Simulation summary

Formula  Space group  Theory  Result
NiY₂Ge  P2₁/m, monoclinic  DFT (r2SCAN)  imaginary dielectric function ε2 (interband only) at 0.5 eV 25; imaginary dielectric function ε2 (interband only) at 0.75 eV 26; imaginary dielectric function ε2 (interband only) at 1 eV 38; imaginary dielectric function ε2 (interband only) at 1.25 eV 27; imaginary dielectric function ε2 (interband only) at 1.5 eV 22; imaginary dielectric function ε2 (interband only) at 2 eV 18
Ba2Pd6SnGe  C2/m  DFT (r2SCAN)  imaginary dielectric function ε2 (interband only) at 3 eV 9.3; imaginary dielectric function ε2 (interband only) at 5 eV 4.4
CoFe₂  Cmmm, orthorhombic  DFT (r2SCAN)  imaginary dielectric function ε2 (interband only) at 0.5 eV 28; imaginary dielectric function ε2 (interband only) at 0.75 eV 30; imaginary dielectric function ε2 (interband only) at 1 eV 25; imaginary dielectric function ε2 (interband only) at 1.25 eV 21; imaginary dielectric function ε2 (interband only) at 1.5 eV 19; imaginary dielectric function ε2 (interband only) at 2 eV 18
AgPt₄  R3̄m, rhombohedral  DFT (r2SCAN)  imaginary dielectric function ε2 (interband only) at 0.5 eV 125; imaginary dielectric function ε2 (interband only) at 0.75 eV 70; imaginary dielectric function ε2 (interband only) at 1 eV 46; imaginary dielectric function ε2 (interband only) at 1.25 eV 35; imaginary dielectric function ε2 (interband only) at 1.5 eV 27; imaginary dielectric function ε2 (interband only) at 2 eV 18
In3SnBi  C2/m  r2SCAN+rVV10  imaginary dielectric function ε2 (interband only) at 0.5 eV 171; imaginary dielectric function ε2 (interband only) at 0.75 eV 129; imaginary dielectric function ε2 (interband only) at 1 eV 87; imaginary dielectric function ε2 (interband only) at 1.25 eV 59; imaginary dielectric function ε2 (interband only) at 1.5 eV 40; imaginary dielectric function ε2 (interband only) at 2 eV 20
LaPt2Cu  R-3m  DFT (r2SCAN)  imaginary dielectric function ε2 (interband only) at 3 eV 15; imaginary dielectric function ε2 (interband only) at 5 eV 7.3
Sc₄SbP₂  Cmcm, orthorhombic  DFT (r2SCAN)  imaginary dielectric function ε2 (interband only) at 3 eV 12; imaginary dielectric function ε2 (interband only) at 5 eV 8.6
PbNa₄  I4/m, tetragonal  DFT (r2SCAN)  imaginary dielectric function ε2 (interband only) at 3 eV 9.5; imaginary dielectric function ε2 (interband only) at 5 eV 1.4
Mo₃BaAs₃  P6₃/m, hexagonal  DFT (r2SCAN)  imaginary dielectric function ε2 (interband only) at 3 eV 12; imaginary dielectric function ε2 (interband only) at 5 eV 13
Sc6C2NSe3  C2/m  DFT (r2SCAN)  imaginary dielectric function ε2 (interband only) at 3 eV 7.3; imaginary dielectric function ε2 (interband only) at 5 eV 9.4
Mo₆WTa₂  C2/m, monoclinic  DFT (r2SCAN)  imaginary dielectric function ε2 (interband only) at 3 eV 22; imaginary dielectric function ε2 (interband only) at 5 eV 21
Ga₃Y₁₀Te₃  P6̄2m, hexagonal  DFT (r2SCAN)  imaginary dielectric function ε2 (interband only) at 0.5 eV 57; imaginary dielectric function ε2 (interband only) at 0.75 eV 36; imaginary dielectric function ε2 (interband only) at 1 eV 24; imaginary dielectric function ε2 (interband only) at 1.25 eV 20; imaginary dielectric function ε2 (interband only) at 1.5 eV 22; imaginary dielectric function ε2 (interband only) at 2 eV 16
Sn₃Ag₄MgSr₂  P4̄m2, tetragonal  DFT (r2SCAN)  imaginary dielectric function ε2 (interband only) at 0.5 eV 73; imaginary dielectric function ε2 (interband only) at 0.75 eV 32; imaginary dielectric function ε2 (interband only) at 1 eV 22; imaginary dielectric function ε2 (interband only) at 1.25 eV 19; imaginary dielectric function ε2 (interband only) at 1.5 eV 16; imaginary dielectric function ε2 (interband only) at 2 eV 10
Cr₃WV₄  Pmmm, orthorhombic  DFT (r2SCAN)  imaginary dielectric function ε2 (interband only) at 3 eV 28; imaginary dielectric function ε2 (interband only) at 5 eV 11
Ta4Mo3  I4/mmm  DFT (r2SCAN)  imaginary dielectric function ε2 (interband only) at 0.5 eV 68; imaginary dielectric function ε2 (interband only) at 0.75 eV 39; imaginary dielectric function ε2 (interband only) at 1 eV 23; imaginary dielectric function ε2 (interband only) at 1.25 eV 16; imaginary dielectric function ε2 (interband only) at 1.5 eV 15; imaginary dielectric function ε2 (interband only) at 2 eV 22
AuPd₂Sb  Fm3̄m, cubic  DFT (r2SCAN)  imaginary dielectric function ε2 (interband only) at 3 eV 10; imaginary dielectric function ε2 (interband only) at 5 eV 8.1
Ca3AlO  Pm-3m  DFT (r2SCAN)  imaginary dielectric function ε2 (interband only) at 0.5 eV 3.4; imaginary dielectric function ε2 (interband only) at 0.75 eV 1.5; imaginary dielectric function ε2 (interband only) at 1 eV 1.1; imaginary dielectric function ε2 (interband only) at 1.25 eV 1.7; imaginary dielectric function ε2 (interband only) at 1.5 eV 3.4; imaginary dielectric function ε2 (interband only) at 2 eV 5.3
TiMo2Ga  Ama2  DFT (r2SCAN)  imaginary dielectric function ε2 (interband only) at 0.5 eV 100; imaginary dielectric function ε2 (interband only) at 0.75 eV 61; imaginary dielectric function ε2 (interband only) at 1 eV 42; imaginary dielectric function ε2 (interband only) at 1.25 eV 35; imaginary dielectric function ε2 (interband only) at 1.5 eV 35; imaginary dielectric function ε2 (interband only) at 2 eV 29
Sr3In8  Immm  DFT (r2SCAN)  imaginary dielectric function ε2 (interband only) at 3 eV 14; imaginary dielectric function ε2 (interband only) at 5 eV 4.3
Ni₂P  P6̄2m, hexagonal  DFT (r2SCAN)  imaginary dielectric function ε2 (interband only) at 3 eV 12; imaginary dielectric function ε2 (interband only) at 5 eV 8.0
NiTa₄Si  P4/mcc, tetragonal  DFT (r2SCAN)  imaginary dielectric function ε2 (interband only) at 0.5 eV 65; imaginary dielectric function ε2 (interband only) at 0.75 eV 40; imaginary dielectric function ε2 (interband only) at 1 eV 39; imaginary dielectric function ε2 (interband only) at 1.25 eV 35; imaginary dielectric function ε2 (interband only) at 1.5 eV 34; imaginary dielectric function ε2 (interband only) at 2 eV 26
GaMgCu₂S₄  I4̄2m, tetragonal  DFT (r2SCAN)  imaginary dielectric function ε2 (interband only) at 3 eV 0.30; imaginary dielectric function ε2 (interband only) at 5 eV 5.3
Sr2NiPt2  Immm  DFT (r2SCAN)  imaginary dielectric function ε2 (interband only) at 0.5 eV 63; imaginary dielectric function ε2 (interband only) at 0.75 eV 26; imaginary dielectric function ε2 (interband only) at 1 eV 22; imaginary dielectric function ε2 (interband only) at 1.25 eV 16; imaginary dielectric function ε2 (interband only) at 1.5 eV 14; imaginary dielectric function ε2 (interband only) at 2 eV 14
CaNi2Al4  Pnma  DFT (r2SCAN)  imaginary dielectric function ε2 (interband only) at 0.5 eV 109; imaginary dielectric function ε2 (interband only) at 0.75 eV 73; imaginary dielectric function ε2 (interband only) at 1 eV 45; imaginary dielectric function ε2 (interband only) at 1.25 eV 30; imaginary dielectric function ε2 (interband only) at 1.5 eV 21; imaginary dielectric function ε2 (interband only) at 2 eV 10